Calculated properties

G0W0@ωB97X-D3(BJ)//ωB97X-D3(BJ) gives gaseous SiMe2Cl2 (name: dichlorodimethylsilane) (remark: not checked against measurements) a vertical ionization energy from occupied level 9 (counted from the HOMO, degenerate levels as one) of 22.9 eV, a vertical ionization energy from occupied level 10 (counted from the HOMO, degenerate levels as one) of 23.3 eV, a vertical ionization energy from occupied level 11 (counted from the HOMO, degenerate levels as one) of 25.0 eV and a vertical ionization energy from occupied level 12 (counted from the HOMO, degenerate levels as one) of 25.7 eV.